At the DD-RSH-CAM level, C on Sb's site in stibnite Sb2S3 in Pnma (on the 4c site with 5 S neighbours at a mean 2.70 Å) shows a r_min(C–S), charge state q = +1 of 1.69 Å, a C displacement from the ideal lattice site, charge state +1 of 1.35 Å, a r_min(C–S), charge state q = 0 of 1.73 Å, a C displacement from the ideal lattice site, charge state 0 of 1.25 Å, a r_min(C–S), charge state q = -1 of 1.72 Å and a C displacement from the ideal lattice site, charge state -1 of 1.12 Å.